[HSE06 on r2SCAN geometries] amorphous oxide with a metal composition of In:Ga:Zn = 3:2:1, In atom (bonded to 6 O; 3.29 Å from the defect) at an O vacancy with one H 3.5 Å away (charge -1; as H on metal; the missing O was bonded to 1 Ga and 3 Zn; the metals nearest to the vacant site are Zn at 1.5 Å, Ga at 1.7 Å, Zn at 2.0 Å, In at 3.3 Å and Ga at 3.5 Å) (remark: such values missed their lab check, which had only other elements; a learned potential made the glass; metals trap two of the electrons, and in HSE06 such forms are almost never as stable as charge +1): quadrupole coupling C_Q of ¹¹⁵In = 196 MHz
[r2SCAN molecular dynamics] bare Ni(110) surface, recoil ejection of Ni from the surface, one recoil event of 5.728 eV, momentum normal to the surface and toward the vacuum, outermost Ni held to the surface by 7 Ni–Ni bonds, 0.68 nm² cell at 0 K: gain in potential energy (at 143.95 fs) = 5.04 eV
[r2SCAN] AuSn(101̄0) slab (space group P6₃/mmc, hexagonal), NiAs-type structure, 18.9 Å slab, cut between atomic planes 1.26 Å apart, with Sn outermost on both sides, reconstructed in a cell of 4.36 × 11.21 Å, for the Sn atom 0.15 Å below the outermost atom: Bader charge = 0.66 e, shortest Sn-Au distance = 2.772 Å
[r2SCAN+rVV10] hydroxylated β-Ga₂O₃(010) surface (5.8 terminal OH nm⁻², 5.8 bridging OH nm⁻²), reaction OH* + N2H4 → NHNH2* + H2O (surface group's replacement), lateral cell area of 1.37 nm²: Bader charge of the reacting Ga atom at the transition state = 1.98 e, Bader charge of the reacting O atom at the transition state = -1.26 e, Bader charge of the reacting N atom at the transition state = -0.89 e, Bader charge of the reacting H atom at the transition state = 0.60 e
[G0W0 from r2SCAN + r2SCAN relaxation energies] bixbyite Dy₂O₃, ruthenium in an interstitial position (Ruᵢ) (remark: a lower state may be missing; less sure for a partly filled d or f shell; the host's gap may be too narrow; not converged with the cell's size; not checked against measurements): transition level above valence band (+2/+1) = 3.73 eV
[PBEsol ΔSCF on r2SCAN+rVV10 geometries] clean cubic TaN(100) in a distorted geometry, surface Ta atom (bonded to 5 N and H, and to C of the adsorbate; 0.6 Å below the adsorbate-free surface's top heavy atom; one of 2 alike) beside intact adsorbed AlEt3, areal coverage of 0.65 per square nanometer (remark: its lab check passed, but had no case like this; the thin slab distorts; the surface is metastable, as it has a lower form; the slab is probably too thin, so it may be 0.4 eV off; its calibration, in a metal, may not carry over): core-level Ta 4f7/2 binding energy (from the Fermi level, calibrated to one measured line) = 23.72 eV
[PBE0-D3(BJ)//ωB97X-D3(BJ)] the reactant complex of the gas-phase protolysis InF3 + H2O2 → In(OOH)F2 + HF, singlet (remark: not checked against measurements): enthalpy at 298 K relative to the separated reactants = -92.5 kJ/mol
[r2SCAN] amorphous In-Ga-Zn oxide (In:Ga:Zn = 3:1:2), O atom (bonded to 1 In, 1 Ga and 1 Zn; 2.15 Å from the defect) at interstitial H (charge +1; as a hydroxyl; nearest metals Zn at 2.4 Å, In at 2.5 Å, Zn at 2.7 Å, In at 2.8 Å and Ga at 2.8 Å) (remark: such values missed their lab check; a learned potential made the glass; the sign means little, as η is near 1): quadrupole coupling C_Q of ¹⁷O = 3.88 MHz, field-gradient asymmetry η = 0.97
[optB88-vdW//rev-vdW-DF2] the reaction Ru(chd)(CO)3* → Ru(chd)(CO)2* + CO* on Ru(10-11), chd: 1,3-cyclohexadiene (remark: this method puts whole depositions too far uphill): reaction energy (each species adsorbed separately) = -0.57 eV
[r2SCAN] a-InGaZnO₄ obtained at a quenching rate of 3 K ps⁻¹, O atom (bonded to 2 In and 1 Ga; 3.13 Å from the defect) at interstitial H (charge +1; as a hydroxyl; nearest metals In at 2.6 Å, In at 2.6 Å, In at 2.6 Å, Zn at 2.7 Å and Zn at 3.0 Å) (remark: such values missed their lab check; a learned potential made the glass): quadrupole coupling C_Q of ¹⁷O = 4.91 MHz, field-gradient asymmetry η = 0.22
[r2SCAN+rVV10] otherwise pristine InAs(001)-(2×4)β2, reaction CH3* + H* → CH4(g) (recombinative desorption) at a threefold atom at the trench's edge and the dimer atom that it bears (In-CH3 and As-H), lateral cell area of 2.96 nm²: C-H distance at the transition state (a bond that the reaction forms) = 1.62 Å, In-C distance at the transition state (a bond that the reaction breaks) = 2.36 Å, As-H distance at the transition state (a bond that the reaction breaks) = 1.77 Å, lower bound on the transition state's imaginary frequency = 1230 cm-1
[HSE06] ceria (CeO₂) (space group Fm3̄m, cubic), scandium on the cerium site (ScCe), spin-polarized, total moment 2 μB at charge state +1 and 1 μB at charge state 0 (remark: the same atoms are lower as another defect; the host itself traps this carrier about as well): transition level above valence band (+1/0) = 0.79 eV, transition level below conduction band (+1/0) = 2.84 eV
[PBEsol] zinc blende polymorph of ZnO with an anion-site Se fraction of 2.08%, Zn₄₈O₄₇Se cell at its equilibrium lattice parameters (remark: not checked against measurements): energy relative to the wurtzite phase = 12.4 meV per formula unit
[ωB97M-V/SMD//B3LYP-D4] cleavage of the Ge–Ge bond in Ge(GeH₃)(OH)₂-GeH₃ (Ge cluster model) by HF in aqueous solution, no extra explicit H2O, [etchant] = 1 M, direct route, no adduct (remark: this method missed its lab check; ωB97M-V's barriers for Ge and SiGe are far above those from measured etch rates): gas-phase electronic part of the Gibbs energy barrier at 25 °C = 191.5 kJ/mol, continuum solvation part of the Gibbs energy barrier at 25 °C = -3.1 kJ/mol, zero-point part of the Gibbs energy barrier at 25 °C = -12.0 kJ/mol, thermal enthalpy part of the Gibbs energy barrier at 25 °C = -1.4 kJ/mol, entropic (-TΔS) part of the Gibbs energy barrier at 25 °C = 4.4 kJ/mol
[r2SCAN] rhombohedral perovskite LaAlO₃, hydrogen in an interstitial position (Hᵢ), charge -1, Ci symmetry, local vibrational mode: the highest of 3: harmonic wavenumber = 2053 cm-1, harmonic wavenumber (80-site cell, one k-point) = 2077 cm-1, harmonic wavenumber (D in place of the defect's H) = 1457 cm-1
[optB88-vdW//rev-vdW-DF2] CH2 adsorbed on Mo(110) precovered with 3.6 PF3 per nm², 1.12 nm² cell (remark: the same calculation in rev-vdW-DF2 missed its lab check on clean surfaces): formation energy (against CH4(g) and H2(g)) = 0.19 eV, change in adsorption energy from the clean surface (positive if weaker) = -0.12 eV
[PBEsol] hydroxylated (1̄11) surface of monoclinic HfO₂ with 2.3 terminal OH/nm² and 2.3 bridging OH/nm², band of the Si-C stretch of CH2 bonded to C and Si (one mode per cell) at the reacting site after the step O-H* + Si(nPr)Cl3 → O-Si(nPr)Cl2* + HCl, A_cell = 1.3 nm² (remark: not checked against measurements; the product may have lower forms; rough, from few k-points): infrared intensity (per cell, summed over both in-plane directions) = 40 km/mol
[HSE06] zinc-blende GaAs (space group F-43m), Ag on Ga's site, in its lowest form at each charge: isotropic principal value of the elastic dipole (positive if it expands the crystal) (charge -2, Fermi level at the valence band top) = 3.3 eV
[RPBE//r2SCAN+rVV10] bulk CuCl2 (space group C2/m), etch reaction CuCl2(s) + NH3(g) → CuCl(NH2)(g) + HCl(g) (remark: only r2SCAN+rVV10 has a lab check's verdict): overall reaction energy per atom removed = 1.00 eV
[B3LYP-D4/C-PCM] the second intermediate in the aqueous cleavage of the Ge-O bond of Ge(OH)-OGeOH (a cluster model of GeO) by HF2⁻, 3 further explicit waters, etchant at 1 mol/L, associative path; at this point: adduct: Ge-O distance (bond to the leaving group) = 2.047 Å, Ge-F distance (new bond) = 1.913 Å, angle between the new bond and the bond to the leaving group = 90 degrees
[r2SCAN] V_O with added F near the a-SiO₂/a-InGaZnO₄ interface, d_int = 6.3 Å (in a-InGaZnO₄, from interface #2) (remark: one site in one model; an unsure charge correction; a lower structure may be missing; not checked against measurements): binding energy (positive if bound) relative to interstitial F 5.1 Å into the amorphous InGaZnO4 (Fermi level at the VBM of amorphous InGaZnO4) = 1.54 eV
[PBEsol on r2SCAN geometries] NbSi₂ (space group P6₂22, hexagonal), vacancy-mediated migration of aluminum, Si-site substitutional–vacancy pair, vacancy also on the Si site (remark: not checked against measurements; activation energies built on it missed their lab check): migration barrier (along [001]) = 0.83 eV, upper bound on the migration barrier (in all three dimensions) = 0.96 eV, top of the highest hop in which the guest moves (above the lowest guest-vacancy pair) = 0.75 eV
[RPBE//rev-vdW-DF2] H loss from adsorbed Mo(NH)I₃ to give MoNI₃* and H* on β-Mo₂N(001) with Mo/N termination (remark: the program warned about an electronic state; further bonds break past the saddle): activation barrier from the adsorbed reactant = 1.02 eV
[r2SCAN] Mn substituting for Ni at the coincidence interface of NiAl(110) with Si-terminated 3C-SiC(111), one solute atom per 1.16 nm², matched at 10:14 surface cells, rotated by 10.9°, SiC strained by 1.4% and -0.6% (remark: not checked against measurements; an idealized interface, with no sites tried inside the SiC; may not be fully relaxed): free-surface segregation energy from a substitutional site in bulk NiAl (negative if bound) (solute on the NiAl fracture surface) = -0.61 eV